First-principles data

Crystal & Space group & System & Theory & Frequency ω at which the normalized cumulative κ$_L$ reaches 50% [cm^-1] & Frequency ω at which the normalized cumulative κ$_L$ reaches 90% [cm^-1] \\
\hline
Ga$_2$O$_6$SnSr & R$\bar{3}$ & temperature: 300 K & DFT (r2SCAN) & 61 & 175 \\